Computed values

formula; space group; theory; heat of formation [eV per atom]
Li5Ge; R32; GGA-PBEsol; -0.22